First-principles data

| Crystal | Space group | Theory | Result |
|---|---|---|---|
| Au3 Cu1 S2 | C2/c | r2SCAN meta-GGA | high-frequency dielectric constant ε∞ (r2SCAN) 8.12 |
| Ga1 Ge1 La1 | I4_1md | r2SCAN meta-GGA | calculated band-gap energy 0.00 eV |
| Fe1 O6 Y3 | Cmc2_1 | r2SCAN meta-GGA | calculated density 5.23 g/cm³; energy above the convex hull of competing phases 8 meV per atom; E_coh 6.74 eV per atom |
| Br7 Lu2 Rb1 | P2_1/m | DFT (PBE) | volume 40.7 Å³/atom |
| Cr2 O4 Si1 | Fddd | r2SCAN+rVV10 | largest atomic magnetic moment 2.87 μB; magnetisation μ0M 0.00 T; energy of the lowest non-ferromagnetic order relative to the ferromagnetic state -233 meV per magnetic atom |
| Cs3 Na1 Te1 | Pnma | DFT (PBE) | calculated density 2.55 g/cm³; energy above the convex hull of competing phases 62 meV per atom; E_coh 1.69 eV per atom |
| Ag1 Hg3 Pt4 | I4/mmm | r2SCAN meta-GGA | net magnetic moment μ 0.00 μB per atom |
| NaMgCl3 | R-3 | DFT (PBE) | volume 23.7 Å³/atom |
| Cr1 I6 V2 | C2/m | r2SCAN+rVV10 | heat of formation -0.76 eV per atom |
| Cs2 I6 In1 Sc1 | Fm-3m | r2SCAN+rVV10 | calculated density 4.33 g/cm³; energy above the convex hull of competing phases 45 meV per atom; E_coh 3.10 eV per atom |
| Au1 Bi2 I1 | P6_3/mmc | r2SCAN meta-GGA | volume 33.7 Å³/atom |
| Al5 Si1 Ti1 V1 | P4/mmm | r2SCAN meta-GGA | heat of formation -0.32 eV per atom |